DFT results

We ran rev-vdW-DF2 on W in place of one Pt atom 2.3 Å below the Pt(111) surface (remark: this method missed its lab check on pure metals) and found that its ΔE_sub (W from W(s), Pt to Pt(s)) is -2.09 eV. We ran scalar-relativistic r2SCAN on an isolated neutral S–Ge atom pair (for the lowest state found, signed by the polarity of the germanium end) and found that its permanent dipole moment (PDM) at R = 0.2 Å is -0.03 D, its permanent dipole moment (PDM) at R = 0.25 Å is -0.69 D, its permanent dipole moment (PDM) at R = 0.3 Å is -6.05 D, its permanent dipole moment (PDM) at R = 0.35 Å is -3.28 D, its permanent dipole moment (PDM) at R = 0.4 Å is -2.33 D and its permanent dipole moment (PDM) at R = 0.45 Å is -2.92 D. We ran B2GP-PLYP-D3(BJ)//ωB97X-D3(BJ) on the gas-phase dissociative electron attachment e⁻ + HfCpBr2 → HfCpBr + Br⁻ (remark: not checked against measurements; a ground state's spin is unsure) and found that its thermochemical threshold Eth(0 K) is 1.45 eV. We ran rev-vdW-DF2 on O_Cu in Cu(100) (site depth 1.8 Å) (oxygen relaxes away from the ideal site) (remark: metastable, as the impurity lies over 1 eV lower away from the site) and found that its vertical offset of O above the highest atoms of the clean substrate is -2.67 Å, its off-centre displacement of the oxygen atom is 0.91 Å, its shortest O–Cu distance is 2.02 Å, its Bader net atomic charge Q(O) is -0.97 e and its maximum host-atom displacement is 0.23 Å. We ran HSE06 on Pt replacing Ga in CuAu-type In0.5Ga0.5As (total magnetic moment 0 μB for q = +1 and 1 μB for q = 0) (remark: the spin is unsure; from an extrapolated curve; such barriers missed their lab check, and real ones can be far lower) and found that its electron capture barrier Eb (classical, CCD, initial charge state q = +1) is 0.37 eV. We ran LAK ΔSCF on r2SCAN geometries on a Mo atom (bonded to 1 O at 2.16 Å and 8 Mo at 2.56 to 3.14 Å; in the electrode's outer plane) in a stack of amorphous SiO2 between Mo(110) electrodes with 1.8 more O per nm² (remark: atoms' shifts narrowly missed their lab check; one small model of the interface; the stack has a lower, rebuilt form) and found that its EB(Mo 3d5/2) relative to EF, calibrated to one measured peak is 227.93 eV and its shift in Mo 3d binding energy from its average over the electrode's interior molybdenum atoms is -0.19 eV. We ran r2SCAN+rVV10 on the reaction HCl(g) → Cl(surface) + 1/2 H2(g) on Cl-adsorbed GaAs(110) (θ = 1.5 Cl/nm², initially adsorbate-free surface) (1.35 nm² surface cell) (remark: this method missed its lab check on metals) and found that its mean reaction energy between zero coverage and this coverage is -0.74 eV. When tricarbonyl(1,3-cyclohexadiene)ruthenium adsorbed on a full inhibitor layer of bis(dimethylamino)dimethylsilane (bound by SiMe2(NMe2)2 → SiC6H17N2* + ½ H2; 1.9 per nm²), less one molecule per cell, on bare Ru(0001) slab (1.57 nm² slab cell, gas phase at 10 Pa) is calculated with transition-state theory on optB88-vdW//r2SCAN+rVV10 (remark: not checked against measurements; with estimated vibrations), the log10 of the equilibrium fractional coverage by the intact molecule at 250 °C, ignoring reactions is 0.0. We ran HSE06 ΔSCF on a Hf atom (bonded to 6 O at 2.00 to 2.67 Å and 1 H at 2.15 Å; bonded to the added H; 1.2 Å into the monoclinic HfO2 from the interface) at an O vacancy with added 2 H (charge +2; 0.1 Å into the monoclinic HfO2 from the interface) in a stack of m-HfO2(001) on a-SiO2 (remark: atoms' shifts narrowly missed their lab check; one small model of the interface; the frozen core made Hf's shifts 21% too large in test molecules) and found that its shift in the hafnium 4f binding energy from its average in the interior of the monoclinic HfO2 in the structure without the defect is 1.31 eV. We ran CCSD(T)//ωB97X-D3(BJ) on gaseous BCl3(SMe2) (name: trichloro(dimethyl sulfide)boron) (remark: not checked against measurements) and found that its ionization energy without geometry relaxation is 10.48 eV, its AIE (cation is a loosely bound fragment complex) is 9.02 eV, its adiabatic EA (anion relaxes to weakly associated fragments) is 0.88 eV and its anion vertical detachment energy (anion consists of loosely bound fragments) is 4.50 eV. We ran HSE06 on r2SCAN geometries on an In atom (neighbours O at 2.05, 2.06, 2.10 and 2.11 Å; H at 2.43 Å; nearest metal Zn at 3.18 Å; 2.43 Å from the defect) at interstitial H (charge 0; as H on metal; nearest metals Zn at 1.7 Å, In at 2.4 Å, Zn at 2.7 Å, Zn at 3.0 Å and Zn at 3.8 Å) in amorphous InGaZnO4 of low density (5.53 g/cm³) (remark: a learned potential made the glass; the structure isn't a minimum in HSE06; this method's Ga and In couplings were 30 to 70% too small in two measured radicals; the isotropic part lacks core polarization; this form is never the stable one in HSE06) and found that its ¹¹⁵In isotropic hyperfine coupling constant is -140 MHz, its ¹¹⁵In A-tensor principal value (smallest by absolute value) is -136 MHz, its ¹¹⁵In hyperfine interaction along the principal axis of second-strongest coupling is -139 MHz and its largest-magnitude principal value of the ¹¹⁵In hyperfine tensor is -144 MHz. We ran r2SCAN with semicore states on a Ga atom (bonded to 5 O at 1.87 to 2.11 Å) in amorphous GaZnO_x (Ga/Zn = 5/1) (quenched, defect-free, sample ID 2) (remark: such values missed their lab check; a learned potential made the glass) and found that its NQCC C_Q for Ga-71 is 12.1 MHz. When solid Ru(C5Me5)(CO)2Cl (molecular crystal, space group P21/c, 4 formula units per primitive cell) is calculated with rev-vdW-DF2, the mass per unit volume is 1.695 g/cc and the lattice constant along the unique axis is 7.948 Å. We ran PBE0-D3(BJ)//ωB97X-D3(BJ) on the gas-phase DEA reaction CF3CH2 + e⁻ → CF3CH + H⁻ (parent molecule: 2,2,2-trifluoroethyl radical) (remark: not checked against measurements) and found that its thermochemical threshold Eth(0 K) is 4.11 eV. We ran r2SCAN+rVV10 on Sc-doped layered hexagonal AlN (25% of cation sites, layers held flat) (no applied stress, one SQS realization with cell contents Al36Sc12N48) and found that its lattice parameter a is 3.393 Å and its c-axis lattice parameter is 4.248 Å. When Lu-doped monoclinic HfO2 (P21/c) with Lu on 12.5% of cation sites and charge-compensating vacancies on 3.12% of O sites (no applied stress, one SQS realization with cell contents Hf28Lu4O62) is calculated with r2SCAN+rVV10, the mean Born dynamical charge of Lu is 3.79 e, the mean Born dynamical charge of Hf is 5.06 e and the mean Born dynamical charge of O is -2.53 e. When the ligand transfer O* + SO2Cl2 → O-SO2Cl* + Cl*, which hands Cl to a top Mo atom (originally bonded to 6 O) on adsorbate-free α-MoO3(010) (1.29 nm² surface cell) is calculated with r2SCAN+rVV10 (remark: the slab may be too thin), the zero-point correction to the activation barrier from the adsorbed state is -0.03 eV, the zero-point energy correction to the transition-state energy, relative to the separated reactants is -0.01 eV, the ΔZPE of adsorption before reaction is 0.02 eV and the ZPE(product) − ZPE(separated reactants) is 0.04 eV. We ran HSE06 on r2SCAN+rVV10 geometries on polar orthorhombic Hf0.5Zr0.5O2 with Ge substituting for 3.12% of the cations (unstressed, a single quasi-random Zr16Hf15GeO64 supercell, uniform P reversal in which polar and spacer layers trade places) (remark: not checked against measurements; may be too low, as this method's own top may lie elsewhere; another path to the same state is lower) and found that its energy barrier for polarization reversal is 32.1 meV per formula unit. When the reaction Si-N + CH3OH → Si-OCH3 + H-N of one molecule with one Si-N bond in amorphous hydrogenated silicon nitride (SiN:H) with 20 atomic percent hydrogen (simulation cell Si44N62H26) (one typical 1.74 Å Si–N bond, bonded neighbours: 1 H and 3 N for the target Si, 3 Si for the outgoing N, whose back-bonds lie at 111° and 126° to the bond) is calculated with transition-state theory on r2SCAN+rVV10 (remark: not checked against measurements; the glass is a bond-switching model; may be several orders of magnitude too high; the attacked bond doesn't fully break; no tunnelling or back reaction), the common logarithm of the rate constant in s⁻¹ at T = 25 °C, given a molecule neighboring the bond is -4.6 and the base-10 logarithm of the per-bond reaction rate in s⁻¹ under equilibrium with the gas phase (p = 1 bar, T = 25 °C) is -39.5. When a Zn atom (bonded to 4 O; 3.48 Å from the defect) at an O vacancy (charge +2; the missing O was bonded to 2 Ga and 1 Zn; nearest metals Ga at 1.8 Å, Zn at 2.0 Å, Ga at 2.7 Å, Zn at 3.0 Å and Zn at 3.5 Å) in a-In–Ga–Zn–O with cation ratio In:Ga:Zn = 1:3:6 is calculated with HSE06 on r2SCAN geometries (remark: such values missed their lab check; a learned potential made the glass; includes a lasting rearrangement of the glass; the sign means little, as η is near 1), the ⁶⁷Zn C_Q is 21.4 MHz. When gaseous C2F3I (name: trifluoroiodoethylene) is calculated with CCSD(T)//ωB97X-D3(BJ) (remark: not checked against measurements), the adiabatic electron affinity (EA_a) is 0.95 eV and the anion vertical detachment energy is 2.43 eV. We ran optB88-vdW//r2SCAN+rVV10 on the reaction O-[C3H9Si]* + HfCl4 → O-HfCl3* + [C3H9Si]Cl at a full inhibitor layer of (dimethylamino)trimethylsilane (bound by SiMe3(NMe2) + H* → SiC3H9* + C2H7N; 3.0 per nm²) on hydroxylated monoclinic ZrO2(-111), with 4.5 bridging OH per nm² (1.33 nm² cell) (remark: not checked against measurements; the top may be a constrained point on the way into the layer) and found that its transition-state energy referenced to the reactants at infinite separation is 0.48 eV. We ran GGA-PBEsol on (Al, Ti)-codoped HfO2 in the antipolar Pbca structure (12.5% and 6.25% cation substitution, respectively, with compensating vacancies at 3.12% of O sites) (no applied stress, one SQS realization with cell contents Hf26Al4Ti2O62) (remark: not checked against measurements) and found that its minimum pseudocubic lattice parameter is 4.943 Å, its length of the middle pseudocubic axis is 5.002 Å and its longest pseudocubic lattice constant is 5.150 Å. When B replacing O in trigonal yttrium oxyfluoride is calculated with r²SCAN (remark: the spin is unsure), the no. of unpaired e⁻ (charge +3) is 0.0, the no. of unpaired e⁻ (charge +1) is 2, the no. of unpaired e⁻ (charge -1) is 2, the no. of unpaired e⁻ (charge -2) is 1 and the no. of unpaired e⁻ (charge -3) is 0.0.